Calculations on Ge<sub>4</sub>SSe<sub>2</sub>Te in Pm, no. 6 (+4.5% uniaxial strain along [001]) with GGA-PBEsol (remark: doubtful) yield a m<sub>h</sub>* (harmonic average over directions) of 0.782 mₑ.

Calculations on Mn<sub>6</sub>O in P-31m, no. 162 (+0.5% uniaxial strain along [0001]) with GGA-PBE yield a V/N of 10.2 Å3/atom.

Calculations on Heusler Co<sub>2</sub>MnGa with GGA-PBE yield a N(E) within ~0.2 eV of E<sub>F</sub> of 0.588 states/eV per atom, a mean Fermi velocity ⟨v<sub>F</sub>⟩ of 1.923 10⁵ m/s, a spin polarisation near the Fermi level of 67.91 % and a largest atomic spin magnetic moment of 2.743 μB. When it is measured, the ordered moment is 3 μB (L21, for Mn).

With r2SCAN meta-GGA, we obtain for Ni<sub>3</sub>Cd<sub>3</sub>Te<sub>4</sub> in Pm, no. 6 a N(E) within ~0.2 eV of E<sub>F</sub> of 0.453 states/eV per atom.

With rSCAN, we obtain for WMoSi4 in Cmmm a N(E) within ~0.2 eV of E<sub>F</sub> of 0.067 states/eV per atom.

With r2SCAN meta-GGA, we obtain for InGaSTe in Fmmm, no. 69 a longest Ga bond length in the first coordination shell of 4.004 angstrom.

Calculations on Hf<sub>3</sub>Si<sub>3</sub>N<sub>8</sub> in P31c, no. 159 with r2SCAN meta-GGA yield a calculated density of 6.545 g/cc, an avg. NN distance r<sub>NN</sub> of 1.816 angstrom, a lattice constant a of 8.402 angstrom, a c of 6.073 angstrom and an average nearest-neighbor distance at the 4-coordinate Hf site of 2.028 angstrom.

Calculations on Zn<sub>2</sub>HfGeO<sub>6</sub> in R3, no. 146 with SevenNet-l3i5+D3(BJ) (machine-learned potential) yield a wavenumber of the lowest-lying optical phonon at the Brillouin zone centre (negative if imaginary) of 85.89 1/cm.

With GGA-PBE, we obtain for AgIr3Ni2 in P3m1 a V/N of 14.0 Å3/atom.

Calculations on LaIn<sub>3</sub> in Pm-3m, no. 221 with PW91 yield a V/N of 27.7 Å3/atom.

Calculations on HfNb<sub>5</sub>CN<sub>5</sub> in P4mm, no. 99 with PET-OMat-S (machine-learned potential) yield a V/N of 11.3 Å3/atom.

With r2SCAN meta-GGA, we obtain for ZrWC in P3m1 a V/N of 14.4 Å3/atom.

Calculations on a two-dimensional structure of SnCdTe<sub>2</sub> with r2SCAN meta-GGA yield an avg. NN distance r<sub>NN</sub> of 2.832 angstrom, a distance between the outermost atomic planes of 3.739 angstrom, a lattice constant a of 4.326 angstrom, a cell length b of 11.35 angstrom and an average nearest-neighbor distance at the 3-coordinate Te site of 2.872 angstrom.

Calculations on V<sub>3</sub>Sb<sub>2</sub> in R-3m, no. 166 with r2SCAN+rVV10 yield a N(E) within ~0.2 eV of E<sub>F</sub> of 0.799 states/eV per atom.

With GGA-PBEsol, we obtain for CeTe in Fm-3m, no. 225 (+1.5% biaxial strain in the (001) plane) a calculated density of 7.135 g/cc, an avg. NN distance r<sub>NN</sub> of 3.114 angstrom, a shortest Ce–X distance (X in the first shell) of 3.114 angstrom, a longest Ce bond length in the first coordination shell of 3.163 angstrom and a lattice strain perpendicular to the (001) planes of -0.067 %.

Calculations on ZrSi in Cmmm (on the lattice of TiSi) with PET-MAD-S 1.6 (machine-learned potential) yield a bulk modulus K of 230 GPa.

Calculations on RbAu<sub>3</sub>NI in P3m1, no. 156 with PET-OMAD-S (machine-learned potential) yield a V/N of 28.9 Å3/atom.

Calculations on Ir<sub>3</sub>RhAl<sub>4</sub> in Im-3m, no. 229 with GGA-PBE yield a calculated band gap E<sub>g</sub> of 0.00 eV.

With GGA-PBE, we obtain for ordered W<sub>0.5</sub>Mo<sub>0.5</sub>O<sub>2</sub> in P2<sub>1</sub>/c, no. 14 (remark: doubtful) a N(E) within ~0.4 eV of E<sub>F</sub> of 0.351 states/eV per atom.

With GGA-PBEsol, we obtain for GaAl2N3 in C222 a V/N of 10.8 Å3/atom.

With r2SCAN meta-GGA, we obtain for Zn<sub>6</sub>SSe<sub>5</sub> in Cm, no. 8 a V/N of 22.2 Å3/atom.

With GGA-PBEsol, we obtain for AlGaSbAs in Pmm2, no. 25 a V/N of 25.8 Å3/atom.

With GGA-PBE, we obtain for a two-dimensional structure of ordered InSe<sub>0.5</sub>S<sub>0.5</sub> (+1% biaxial strain in its plane) an E(ε) − E(0) of 0.911 meV atom⁻¹ and a mean in-plane stress (σ<sub>xx</sub> + σ<sub>yy</sub>)/2 (negative in compression) of 0.663 N/m.

With GGA-PBEsol, we obtain for Na<sub>3</sub>Bi<sub>2</sub> in C2/c, no. 15 (-2.4% uniaxial strain along [100]) a V/N of 29.6 Å3/atom.